According to r2SCAN meta-GGA, AlTi2V2N3 (P63/mmc) has a mean absorption of a small sphere in water from 400 to 700 nm of 14.0 μm² per μm³.
According to Boltzmann equation in r2SCAN, monoclinic Sc4GeTe4 (C2/m) (remark: without scattering by electrons) has a ratio of the best direction's lattice thermal conductivity to the worst's at 300 K by the Boltzmann equation in r2SCAN of 1.65, a lattice thermal conductivity in its worst direction at 300 K by the Boltzmann equation in r2SCAN of 3.78 W/(m K) and a mean lattice thermal conductivity in r2SCAN at 300 K of 4.6 W/(m K).
At the phonons alone in r2SCAN, at 300 K level, hexagonal Zr4SiC3 (P63/mmc) shows a mean free path of electrons at 300 K in r2SCAN of 6.8 nm.
At the r2SCAN, from the optical spectrum level, trigonal Y3Zr2N4 (yttrium zirconium nitride) (P-3m1) shows a plasma energy of the free electrons of 2.84 eV.
At the r2SCAN meta-GGA level, the triclinic HgAg2GeTeSe3(011) surface (P1) (remark: perhaps lowered by a distortion) shows a surface energy of 0.2 J/m2.
According to r2SCAN meta-GGA, Sc5Te3 (P63/mcm) has a largest atomic moment of 0.20 μB, a magnetisation of 0.00 T, a size of the spin polarisation at Fermi level of 0.00 % and a lead of parallel spins over the best other order of -7 meV per magnetic atom.
At the r2SCAN+rVV10 level, the orthorhombic Ba-Sn compound Ba2Sn(001) surface (Pnma) shows a surface energy of 0.6 J/m2.
At the r2SCAN's bands fitted to HSE06's (with spin-orbit coupling) level, monoclinic Mg3SeS2 (Cc) shows a band gap of the bands used, in HSE06 with spin-orbit coupling of 4.04 eV.
According to r2SCAN meta-GGA, monoclinic MgAg2SiTeSe3 (Cm) has a net magnetic moment of 0.0 μB/atom.
At the r2SCAN+rVV10 level, trigonal InTi3Se6 (indium titanium selenide) (P-3m1) shows a volume of 22 Å³/atom.
According to r2SCAN meta-GGA, half-Heusler SnPtZr has an electronic permittivity by r2SCAN of 15.59.
According to phonons alone in PBEsol, at 300 K, NaCl-type ScS has a mean free path of electrons at 300 K of 3.5 nm.
At the r2SCAN meta-GGA level, LaZn5 (P6/mmm) shows a density of 7.23 g/cm³, an energy above competing phases of 1 meV/atom, a cohesive energy of 2.22 eV/atom and a states at Fermi level of 0.34 per eV per atom.
According to r2SCAN+rVV10, orthorhombic Mg-Rh-Bi compound MgRhBi (Pnma) has a net magnetic moment of 0.0 μB/atom.
According to r2SCAN+D4, rhombohedral Bi8Te3 (bismuth telluride) (R-3m) has a width of the hyperbolic range of photon energy of 0.00 eV, a chroma C* of 5, a lightness L* of 87, a redness a* of -2, a yellowness b* of -5 and a share of sunlight that a flat surface absorbs of 35 %.
According to r2SCAN meta-GGA, trigonal SrAl2H2 (strontium aluminum hydride) (P-3m1) has a spin polarisation of the current, negative for the minority spin of 0.00 %, a lowest plasma frequency of any direction of 1.17 eV, a highest plasma frequency of any direction of 1.47 eV, a resistivity times mean free path of 135.5 10⁻¹⁶ Ω m², a resistivity times mean free path, along the best axis of 124.6 10⁻¹⁶ Ω m² and a resistivity times mean free path, along the worst axis of 164.5 10⁻¹⁶ Ω m².
At the G₀W₀@r2SCAN, with spin-orbit coupling where it matters, averaged at 300 K, over all directions level, tetragonal BeAg2GeS4 (I-4) shows a mean hole mass by G0W0 of 1.189 mₑ.
At the r2SCAN meta-GGA level, columbite-type V2CdO6 shows a lattice thermal conductivity in its best direction at 300 K by the Boltzmann equation in r2SCAN of 4.25 W/(m K).
At the r2SCAN meta-GGA level, the hexagonal Tb2OSeF2(10-11) surface (P63/m) shows a surface energy of 1.0 J/m2.
At the r2SCAN meta-GGA level, the (130) surface of Ta3C2 (Immm) shows a surface energy of 2.3 J/m2.
At the r2SCAN meta-GGA level, monoclinic Y-Cu-Cd compound Y4Cu2Cd3 (P2/m) shows a shear modulus of 26 GPa and a Young's modulus of 68 GPa.
According to HSE06 hybrid DFT, rhombohedral In4HgP4S (R3m) has a calculated band gap of 1.1 eV.
According to HSE06 hybrid DFT, CuBe2GaSe4 (I-42m) has a calculated least direct gap of 2.82 eV, a density of 4.98 g/cm³ and an energy above competing phases of 29 meV/atom.
At the at 0 K, r2SCAN+rVV10 level, orthorhombic La4O4Se2S (Amm2) shows a largest clamped Pockels coefficient r of 10.60 pm/V, a largest clamped n³r of 257.8 pm/V and a clamped n³r over the permittivity along the field in the best direction of 19.82 pm/V.
At the anisotropic Eliashberg theory in r2SCAN level, orthorhombic HfZrO (hafnium zirconium oxide) (Pmn21) shows a superconducting temperature by anisotropic Eliashberg theory in r2SCAN of 0.0 K.
At the r2SCAN+rVV10 level, the (10-17) surface of Bi2Sb2S3 (R-3m) shows a work function of 4.3 eV.
At the r2SCAN meta-GGA level, tetragonal Sm2MgGe2 (samarium magnesium germanide) (P4/mbm) shows a density of 6.63 g/cm³, an energy above competing phases of -56 meV/atom and a states at Fermi level of 0.30 per eV per atom.
According to r2SCAN+U, monoclinic Cu3NiO9P2 (P21/c) has a calculated band gap of 2.0 eV.
According to r2SCAN meta-GGA, TaMo7 (Im-3m) has a volume of 16 Å³/atom.
At the AMSET (on r2SCAN's bands) level, orthorhombic Cu2AgPS4 (Pmn21) shows a mobility of electrons in the photodiode of 320.1 cm²/(V s) and a mobility of holes in the photodiode of 60.4 cm²/(V s).
At the HSE06 hybrid DFT level, monoclinic CuMg2V2O8 (copper magnesium vanadium oxide) (P21/c) (temperature: 300) (remark: without scattering by spins) shows a lattice thermal conductivity in its best direction at 300 K by the Boltzmann equation in HSE06 of 6.58 W/(m K), a mean lattice thermal conductivity with one isotope of each element at 300 K by the Boltzmann equation in HSE06 of 5.86 W/(m K), a lattice thermal conductivity along a at 300 K by the Boltzmann equation in HSE06 of 6.47 W/(m K), a lattice thermal conductivity along b at 300 K by the Boltzmann equation in HSE06 of 6.58 W/(m K) and a lattice thermal conductivity along c at 300 K by the Boltzmann equation in HSE06 of 4.98 W/(m K).
According to r2SCAN meta-GGA, monoclinic Ba6O5 (barium oxide) (C2/m) has a density of 5.75 g/cm³, an energy above competing phases of 60 meV/atom, a cohesive energy of 4.86 eV/atom and a states at Fermi level of 0.27 per eV per atom.